Compound & Symmetry & System & Theory & Remark & Result \\
\hline
Na single atom on defective free-standing 1H-TaS$_{2}$ monolayer with one missing Ta atom & - & - & r²SCAN+rVV10 on rev-vdW-DF2 geometries & not checked against measurements; noisy, as this method makes the sheet falsely magnetic & penetration barrier through the sheet from the landing site 0.92 eV \\
gas-phase dissociative ionization e⁻ + SnH3(NHtBu) → SnH2(NHtBu) + H⁺ + 2 e⁻ & - & - & r²SCAN-D4//ωB97X-D3(BJ) & not checked against measurements & 0 K thermochemical limit for the reaction 16.47 eV \\
W substituting for Al at the (101)[010] symmetric tilt grain boundary in θ-CuAl2 & - & 4.34 solute atoms per nm² & PBEsol + Landauer transport & the same calculation in r2SCAN missed its lab check on pure metals' clean boundaries; a lower structure of the clean boundary exists; may not be converged & solute-induced increase in specific grain boundary resistance 1.06 fΩ m²; area-specific resistance 1.70 fΩ m²; mean electron reflection probability 63.3 %; area-normalised Landauer conductance, G/A 0.3718 ×10¹⁵ S/m² \\
monoclinic Ga$_{2}$O$_{3}$ & - & Ga vacancy (VGa), 4-fold O-coordinated Ga site, mean distance 1.84 Å, total magnetic moment 2 μB for q = -1 and 1 μB for q = -2, metastable configuration for q = -2 & hybrid DFT (HSE06) & one charge is never the lowest (negative U); the carrier changes its orbital on the way; such barriers missed their lab check, and real ones can be far lower & E$_{b}$ (Marcus), electron capture, q = -1 0.12 eV \\
H at an interstitial site in amorphous In-Ga-Sn oxide (In:Ga:Sn = 4:1:1 at. ratio) & - & realization no. 1 of the 155-atom cell & HISS + transition-state theory with r²SCAN prefactors & a learned potential made the glass; the activation energy is too high, to judge by measurements & base-10 logarithm of the defect diffusivity in cm²/s at 100 °C in the +1 charge state -20.7; base-10 logarithm of the defect diffusivity in cm²/s at 200 °C in the +1 charge state -16.5; base-10 logarithm of the defect diffusivity in cm²/s at 300 °C in the +1 charge state -13.8; base-10 logarithm of the defect diffusivity in cm²/s at 400 °C in the +1 charge state -12.0 \\
Mg–In pair (neutral atoms, isolated) & - & lowest-energy electronic solution found, vs. two non-interacting atoms & scalar-relativistic LDA & not checked against measurements & pair potential V(r) at r = 1.8 Å 4.906 eV; pair potential V(r) at r = 2 Å 2.103 eV; pair potential V(r) at r = 2.2 Å 0.582 eV; pair potential V(r) at r = 2.4 Å -0.206 eV; pair potential V(r) at r = 2.6 Å -0.573 eV; pair potential V(r) at r = 2.8 Å -0.702 eV \\
amorphous SiO2 with 4.1 OH per nm², carrying the product of O-H* + Mo(C6H6)2 → O-Mo(C6H6)(C6H6·H)* & - & reaction Mo(C6H6)(C6H6·H)* + H2 → MoH(C6H6)(C6H6·H)* + H* (with that H on an atom that held the fragment, and then MoC12H14 leaves to the gas), lateral cell area: 1.45 nm² & HSE06-D3(BJ)//r²SCAN+rVV10 & not checked against measurements; one patch of a glass that a learned potential made; the precursor's own reaction is doubtful; the slab has a lower form & ΔE$_{r}$ for forming the adsorbed products from the non-interacting reactants -0.27 eV; ΔE$_{r}$ for non-interacting reactants going to non-interacting products 1.14 eV; byproduct desorption energy, E$_{des}$ 1.42 eV \\
CoAl & Pm$\bar{3}$m, cubic & boron trapped by the aluminum vacancy, B coordinated by 8 Co and 6 Al, vacancy formation energy included, B from B$_{2}$H$_{6}$ releasing H$_{2}$, removed Al referenced to elemental Al & r²SCAN+rVV10 on rescaled r²SCAN geometries & not checked against measurements; run without spin, though r2SCAN would give the crystal moments & solution energy E$_{sol}$ excluding zero-point energy 2.25 eV; solution energy E$_{sol}$ with r²SCAN ZPE 1.84 eV \\
an isolated pair of neutral Ne and Cl atoms & - & lowest electronic state found, spin-unrestricted & scalar-relativistic r²SCAN & - & expectation value of S² at a separation of 0.125 Å 3.75; expectation value of S² at a separation of 0.15 Å 3.75; expectation value of S² at a separation of 0.2 Å 3.75; expectation value of S² at a separation of 0.25 Å 3.76; expectation value of S² at a separation of 0.3 Å 3.76; expectation value of S² at a separation of 0.35 Å 1.27 \\
gas-phase dissociative electron attachment e⁻ + BMeEt → BMe + C2H5⁻ & - & - & ωB97M-V//ωB97X-D3(BJ) & not checked against measurements & 0 K thermochemical limit for the reaction 3.20 eV \\
gaseous thiophene & - & - & binary-encounter-Bethe (BEB) theory on Hartree-Fock orbitals with an ωB97M-V threshold & not checked against measurements & total electron impact ionisation cross-section at 70 eV 11.9 Å²; total electron impact ionisation cross-section at 100 eV 11.4 Å²; total electron impact ionisation cross-section at 200 eV 8.92 Å²; total electron impact ionisation cross-section at 500 eV 5.16 Å²; total electron impact ionisation cross-section at 1000 eV 3.11 Å² \\
gas-phase reaction cyclo[C(CH3)CH2CH2CH2CH] → cyclo[C(CH3)CHCH2CHCH] + H2 & - & - & PBE0-D3(BJ) & the same calculation in ωB97M-V missed its lab check on main-group barriers & single-step activation enthalpy at 298 K 233.8 kJ mol⁻¹; single-step activation entropy at 298 K and 1 bar -6 J/(mol K) \\
CsCl-type ScRu & - & single-crystalline, specularity parameter p = 0, average over crystal orientations & RPBE + a Boltzmann size-effect model & not checked against measurements; its bulk resistivity comes from a calculation that missed its lab check & film resistivity ρ at t = 5 nm, T = 295 K 15.8 uOhm cm; film resistivity ρ at t = 10 nm, T = 295 K 12.2 uOhm cm; film resistivity ρ at t = 20 nm, T = 295 K 10.3 uOhm cm; film resistivity ρ at t = 50 nm, T = 295 K 9.19 uOhm cm \\
amorphous In-Zn oxide (In:Zn = 1:5) & - & O atom (bonded to 1 In and 3 Zn; 2.80 Å from the defect) at an O vacancy holding two H (charge +2; as one H on metal and a hydroxyl; the missing O was bonded to 1 In and 3 Zn; nearest metals Zn at 1.9 Å, Zn at 2.2 Å, In at 2.3 Å, Zn at 2.8 Å and Zn at 3.1 Å) & HSE06 on r²SCAN geometries & such values missed their lab check; a learned potential made the glass & ¹⁷O NMR quadrupolar coupling parameter C_Q 3.57 MHz \\
rutile (TiO$_{2}$) & - & substitutional Cu impurity at the Ti site (CuTi), charge -1, spin 1, about D2h symmetry, nucleus: Cu with 6 O at 1.99 Å, part of the defect and with the most spin & DD-PBE0 on HSE06 geometries & not checked against measurements & ⁶³Cu quadrupole coupling constant C$_{Q}$ -16.4 MHz \\
orthorhombic Pd$_{2}$Sn & - & r²SCAN geometry, b < a < c setting & r²SCAN + Boltzmann transport with a constant mean free path & not checked against measurements & three-axis average of the transverse orbital MR at a field-mean free path product of 100 T nm 2.1 %; three-axis average of the transverse orbital MR at a field-mean free path product of 1000 T nm 38 %; orbital Δρ/ρ (B ∥ I, three-axis average, Bℓ = 100 T nm) 1.5 %; orbital Δρ/ρ (B ∥ I, three-axis average, Bℓ = 1000 T nm) 26 % \\